Computed values

At the hybrid DFT (HSE06) level, the (001) surface of SnRu5Sc6 in Immm (6.8 Å film) (remark: doubtful: it includes the strain energy of another functional's geometry) shows a surface energy per unit area of 2.37 J/m². According to DFT (PBEsol), Mg at the Ti position (next to 1 Ti, 12 V and 3 Zr) in V8Ti3Zr in P3m1 (1 in 9) has a substitutional energy of 0.83 eV. According to DFT (PBEsol), the (001) surface of Al2Ta3C in P4132 (7.0 Å film) has a surface energy per unit area of 3.07 J/m². According to DFT (r2SCAN), the (001) surface of RuV2 in Cmcm (4.2 Å film) has a ⟨dNN⟩ of 2.459 Å, a slab thickness d between the centres of the outermost atoms of 2.115 Å and a min. internuclear distance of 2.439 Å. According to rVV10, As at the Te position (next to 4 Hg) in Hg4CdTe5 in I-4 (1 in 15) (remark: doubtful: it includes the strain energy of another functional's geometry) has a substitutional energy of 0.93 eV. At the DFT (LDA) level, neutral Fe on the Ti site (site 3 of 3) in FeTi5N6 in C2/m (36-atom cell) (remark: not the ground state) shows a near-Fermi-level density of states (DOS, window half-width ≈ 0.4 eV) of 0.447 states/eV per atom, a spin polarization near EF of -14.14 %, a net spin magnetic moment per cell of 14.86 μB and a maximum spin magnetic moment on a single atom of 3.299 μB. At the r2SCAN+rVV10 level, Mn2MgCl6 in C2/m (remark: not the ground state) shows an average layer spacing d_avg of 5.822 Å. According to DFT (r2SCAN), the (110) surface of Hf2NbGa in P4/mmm (9.7 Å film) has a near-Fermi-level density of states (DOS, window half-width ≈ 0.2 eV) of 1.106 states/eV per atom. At the hybrid DFT (HSE06) level, a (101) film of Pt4Au (about 10 Å thick ({531} on the underlying cubic axes), with Pd for the outermost Pt) shows a near-Fermi-level density of states (DOS, window half-width ≈ 0.2 eV) of 0.776 states/eV per atom. At the r2SCAN+SOC level, CuZrSi in Pnma shows a near-Fermi-level density of states (DOS, window half-width ≈ 0.4 eV) of 0.409 states/eV per atom. At the DFT (LDA) level, Cd at the Cu position in CuLi5O4 in C2/m (1 in 7) shows a net spin magnetic moment per cell of 0.999 μB and a maximum spin magnetic moment on a single atom of 0.153 μB. According to DFT (r2SCAN), N substituting for O (next to 1 Si) in HfTi2SiO8 in P2 (1 in 16) has a cell length a of 4.545 Å, a unit cell dimension b of 5.449 Å, a c lattice constant of 4.890 Å, an average nearest-neighbor distance at the doped site of 1.829 Å and a change in cell volume per atom of 0.988 %. According to DFT (PBEsol), a neutral Ti-on-Li antisite in LiTi3O6 in R3 (40-atom cell, from the pure elements) (remark: doubtful) has a defect formation energy of -0.38 eV. At the HLE16 level, Na2HOBr in P21/m (remark: doubtful) shows a hole effective mass (harmonic mean over directions) of 1.522 m_0. At the hybrid DFT (HSE06) level, a neutral P vacancy (site 1 of 2) in Ga3P2As in P63mc (36-atom cell, from the pure elements) (remark: doubtful: it includes the strain energy of another functional's geometry) shows a defect formation energy of 3.95 eV. At the SG4 level, Ir2HfSc in Immm shows a mean atomic volume of 16.6 Å³/atom. At the DFT (PBEsol) level, the (100) surface of Ag3PTe4 in Pmn21 (4.3 Å film) shows an electron affinity of 4.31 eV. At the DFT (r2SCAN) level, the (010) surface of GaLaSe2 in Pmc21 (11.6 Å film) shows an electron affinity of 2.70 eV. According to TASK, the (110) surface of Mo3Ta2 in P4/mmm (9.0 Å film) has a WF of 4.20 eV. At the hybrid DFT (HSE06) level, a neutral Nb vacancy (8-fold site) in Nb2Te3 in P21/m (30-atom cell) shows a near-Fermi-level density of states (DOS, window half-width ≈ 0.4 eV) of 0.364 states/eV per atom. According to DFT (r2SCAN), a neutral O vacancy in spinel Co2CuO4 (28-atom cell) has a near-Fermi-level density of states (DOS, window half-width ≈ 0.4 eV) of 0.578 states/eV per atom, a spin polarization near EF of -38.97 %, a net spin magnetic moment per cell of 2.001 μB and a maximum spin magnetic moment on a single atom of 0.421 μB. According to DFT (PBEsol), In at the Ge position (site 2 of 2) in Ge2Si5C5Sn2 in R3m (1 in 6) (remark: doubtful: it relaxed to a cell whose proportions differ from the given one's by over 8%) has a near-Fermi-level density of states (DOS, window half-width ≈ 0.4 eV) of 0.179 states/eV per atom. At the DFT (r2SCAN) level, the (010) surface of SnSrS2 in Cm (11.7 Å film) shows an electron affinity of 2.19 eV. According to r2SCAN+SOC, Ag2TaHf5 in P-4m2 (remark: doubtful: it includes the strain energy of another functional's geometry) has an E_f of 0.10 eV/atom. At the DFT (LDA) level, the (10-10) surface of TlK in P63/mmc (13.9 Å film) (remark: doubtful: it includes the strain energy of another functional's geometry) shows a surface energy per unit area of 0.43 J/m². According to DFT (PBEsol), a neutral Cd vacancy in Cd4Al6O12Te in I-43m (46-atom cell, from the pure elements) has a defect formation energy of 5.52 eV. According to PET-OMAD-S (machine-learned potential), a neutral Ca vacancy (6-fold site) in Ca2Zn2As3 in P-1 (28-atom cell, from the pure elements) has a defect formation energy of 3.54 eV. According to hybrid DFT (HSE06), W at the Mn position in MnTa2Se4 in P-1 (1 in 4) has a net spin magnetic moment per cell of 4.775 μB and a maximum spin magnetic moment on a single atom of 4.352 μB. At the DFT (PBEsol) level, LaAlB2O6 in R-3 shows a total (electronic + ionic) dielectric constant of 15.9. According to DFT (r2SCAN), a neutral In vacancy in InNiSc2 in P4/mmm (32-atom cell) has a mean outward NN displacement Δr around the defect of -0.028 Å and a largest atomic shift in the host crystal of 0.036 Å. At the r2SCANh level, SnCu2MgSe4 in I-4 shows a calculated energy gap between occupied and unoccupied states of 0.949 eV. At the r2SCAN+D3(BJ) level, a neutral I vacancy (site 1 of 3) in Y2H2BrI3 in P3m1 (32-atom cell, from the pure elements) shows a defect formation energy of 3.49 eV.